First-principles data

At the DFT-PBEsol level, Ga5P4As (No. 119) shows a bulk modulus B0 of 82 GPa.
According to DFT (LDA), Cd2HgZnTe4 (Pmm2) has a bulk modulus B0 of 48 GPa.